compound	symmetry	theory	mh* (harmonic average over directions) [m0]
SnGeSi14	P-42m	DFT (r2SCAN)	0.222